First-principles data

formula	system	theory	remark	E − E(AbC AbC) [meV per unit cell]	interlayer spacing d (between the facing atomic planes) [Å]
a parallel bilayer of MgCl2 on PtSe2 in AbC BcA stacking	sites lettered from the bottom, anions in capitals, strained to a common lattice	optB86b-vdW	not checked against measurements; sensitive to the choice of valence shells	-0.98	3.172